According to PBEsol on HSE06 geometries, the Lu_Hf–Nb_Hf center in monoclinic hafnium(IV) oxide (P21/c, #14) (charge +1, spin 1/2, about C1 symmetry, nucleus: Hf with 7 O at 2.03 to 2.29 Å, 2.14 Å from the atom with the most spin) (remark: the isotropic part lacks core polarization) has an isotropic component of the ¹⁷⁷Hf hyperfine tensor of -12.4 MHz and a ¹⁷⁷Hf anisotropic hyperfine parameter b (A∥ = a + 2b) of -0.39 MHz.